A neutral O interstitial in MgZnAl4O8 (space group F-43m) (28-atom cell) was studied in WC, where its theoretical widest gap near the Fermi level equals 3.681 eV and its theoretical gap between filled and empty levels equals 3.681 eV.

Within DFT-r2SCAN, a (11-20)-oriented surface of Ti2GaAs3 (space group P-6m2) (5.4 Å film) is found to have a density of states within about 0.2 eV of the Fermi level of 0.415 states/eV per atom.

Within RPBE, a (0001)-oriented surface of Mn3Sn (space group P6_3/mmc) (8.5 Å film) is found to have a density of states within about 0.2 eV of the Fermi level of 0.984 states/eV per atom, a spin polarisation near the Fermi level of -4.28 % and a largest spin moment on one atom of 3.039 μB.

The (001) surface of ZnAs (space group Pbca) (7.6 Å film) was studied in HSE06@PBE, where its electron affinity equals 3.75 eV.

Br substituting for I in a sheet of YCI (1 in 8) was studied in revPBE (remark: doubtful: it includes the strain energy of another functional's geometry), where its substitution energy equals -0.64 eV.

Within optB86b-vdW, the (010) surface of InGa3N4 (space group Cm) (8.2 Å film) (remark: doubtful: it includes the strain energy of another functional's geometry) is found to have a surface energy of 1.76 J/m².

A (11-20)-oriented surface of LiSbTe2 (space group R-3m) (8.5 Å film) was studied in PBE+D3(BJ) (remark: doubtful: it includes the strain energy of another functional's geometry), where its surface energy equals 0.60 J/m².

Within WC, a (11-20) film of VB2 (about 8 Å thick, with Cr for the outermost V) is found to have a density of states within about 0.2 eV of the Fermi level of 0.498 states/eV per atom, a spin polarisation near the Fermi level of 44.14 % and a largest spin moment on one atom of 1.186 μB.

Neutral N on the Al site in AlGaN2 (space group P3m1) (36-atom cell, from the pure elements) was studied in DFT-PBE (remark: doubtful: it includes the strain energy of another functional's geometry), where its formation energy equals 9.22 eV.

Within r²SCAN+D3(BJ), W3MoS4Te2Se2 (space group Pm) is found to have a formation energy of -0.67 eV per atom.

A 2D slab of TiSSe (space group R3m) (1 layer) was studied in DFT-r2SCAN, where its electron affinity equals 5.72 eV.

Within PBE+D4, a (110)-oriented surface of sinoite (Si2N2O) (14.1 Å film) is found to have an electron affinity of 2.96 eV.

Rb2Sn4Cl5Br5 (space group Cm) was studied in DFT-PBE, where its mean distance from Rb to its 10 nearest neighbours equals 3.672 Å.

Within DFT-PBEsol, P substituting for N in HfTaN2 (space group P-6m2) (1 in 18) is found to have a density of states within about 0.4 eV of the Fermi level of 0.342 states/eV per atom.

TiMo2 (space group P21/m) was studied in DFT-PBE, where its density of states within about 0.2 eV of the Fermi level equals 0.877 states/eV per atom.

Within rev-vdW-DF2, a 2D slab of TiSn2S6 (remark: doubtful: it includes the strain energy of another functional's geometry) is found to have a formation energy of -0.71 eV per atom.

A (001)-oriented surface of monoclinic ZrO2 (10.4 Å film) was studied in DFT-PBEsol, where its electron affinity equals 3.50 eV. In experiments on ZrO2 (phase not stated), the electron affinity is 2.5 eV.

Within r²SCAN+D3(BJ), Ti2Te2P (space group R-3m) is found to have a formation energy of -1.05 eV per atom.

A (110)-oriented surface of B1 TaC (9.4 Å film) was studied in DFT-PBE, where its work function equals 3.99 eV. Experiment gives TaC (Fm-3m) a work function of 3.7 eV (approximate, in vacuum).

Within DFT-PBE, Cu3Au-type Ni3In is found to have a density of states within about 0.4 eV of the Fermi level of 0.997 states/eV per atom, a spin polarisation near the Fermi level of -33.66 % and a largest spin moment on one atom of 0.258 μB.

In4Al4P4Sb3As (space group Cm) was studied in SevenNet-l3i5 (machine-learned potential), where its volume equals 27.3 Å³ per atom.

Within DFT-PBE, the (0001) surface of hexagonal LaCl3 (space group P63/m) (6.6 Å film) is found to have an electron affinity of 3.60 eV.

N substituting for S (site 1 of 4) in WMoS2Se2 (space group P3m1) (1 in 12) was studied in PBE+D3(BJ), where its lattice constant a equals 3.207 Å, its lattice constant c equals 24.75 Å, its mean distance from the doped site to its 3 nearest neighbours equals 2.001 Å and its change in volume per atom equals -0.893 %.

Within DFT-PBE, a neutral Zn vacancy defect in ZnScGaO4 (space group R3m) (28-atom cell) is found to have a net spin moment of the cell of 2 μB and a largest spin moment on one atom of 0.474 μB.

Within DFT-r2SCAN, a (001)-oriented surface of rutile-type CaBr2 (6.6 Å film) is found to have a surface energy of 0.40 J/m².

Within DFT-PBEsol, the (11-20) surface of NiAs-type CrSb (space group P63/mmc) (8.0 Å film) (remark: doubtful: it includes the strain energy of another functional's geometry) is found to have a surface energy of 1.22 J/m².

Within DFT-PBEsol, BaSrNiAsO6 (space group F-43m) is found to have a lattice constant a of 7.737 Å.

Within MACE-MPA-0 (machine-learned potential), PtNiGe2 (space group Pmc2_1) is found to have a volume of 15.3 Å³ per atom.

MoGe2 (space group Pnma) was studied in DFT-PBE, where its density of states within about 0.4 eV of the Fermi level equals 0.154 states/eV per atom.

Neutral Mg on the I site in a sheet of MgI2 (36-atom cell) was studied in DFT-PBEsol, where its ionization potential equals 3.83 eV.

Al3GaSb4 (space group P-43m) was studied in DFT-PBE, where its volume equals 30.2 Å³ per atom.

Fe3Ni4 (space group C2/m) was studied in DFT-PBE, where its formation energy equals -0.02 eV per atom.